DFT results

α-cristobalite SiO2(101) with 4.9 Si-CH3 per nm², etch step (*O)3Si(CH3) + HF(g) → (*O)3SiF + CH4(g) (HF replacing CH3), 1.63 nm² slab cell; r²SCAN+rVV10; bond length of the newly formed Si–F bond in the product state 1.58 Å
(2×1)-reconstructed Si(100) carrying one F on every dimer atom, etch step (*Si)SiF3 + F2(g) → *SiF + SiF4(g) (F2 breaking the last Si-Si back bond; once the site has reacted with 2 F2), 1.18 nm² slab cell; r²SCAN+rVV10; bond length of the newly formed Si–F bond in the product state 1.61 Å